Calculated properties

P-3m1 BaMg2P2(0001) on Pm-3m SrTiO3(110); r²SCAN+rVV10; ideal work of separation 0.913 J/m²; shortest interatomic distance across the interface 1.96 angstrom; potential step due to the interface dipole 0.287 eV
Cu(111) [Fm-3m] on top of Ag2ZnSiS4(010) [Pc]; r²SCAN+rVV10 (remark: this method failed a lab check: work of separation); ideal work of separation 1.21 J/m²
Pbcm TlF(100) on P-43m Cu3VS4(110); r²SCAN+rVV10; ideal work of separation 0.519 J/m²; shortest interatomic distance across the interface 1.91 angstrom; potential step due to the interface dipole -0.918 eV
Co2MnAl(100) [Fm-3m] on top of Ir2Si(100) [Pnma]; r²SCAN+rVV10; ideal work of separation 4.37 J/m²; shortest interatomic distance across the interface 2.48 angstrom; ΔΦ (Co2MnAl relative to Ir2Si) -0.704 eV
AgCl(100) [Fm-3m] on top of SrTiO3(100) [Pm-3m]; r²SCAN+rVV10; ideal work of separation 1.09 J/m²; shortest interatomic distance across the interface 2.57 angstrom; potential step due to the interface dipole 0.294 eV
Ba2SnO4(001) [I4/mmm] on top of AgInTe2(001) [I-42d]; r²SCAN+rVV10; ideal work of separation 0.351 J/m²; shortest interatomic distance across the interface 2.37 angstrom; potential step due to the interface dipole -2.33 eV
I4/m Nb5Se4(110) on I4/mmm TiAl3(001); r²SCAN+rVV10; ideal work of separation 1.98 J/m²; shortest interatomic distance across the interface 2.51 angstrom; ΔΦ (Nb5Se4 relative to TiAl3) -0.403 eV
LaAlO3(110) [Pm-3m] on top of GdScO3(100) [Pnma]; r²SCAN+rVV10; ideal work of separation 3.35 J/m²; shortest interatomic distance across the interface 1.91 angstrom; potential step due to the interface dipole 0.223 eV